[HSE] Mg3Cd2ZnO6 (P3m1): formation enthalpy = -1.93 eV atom⁻¹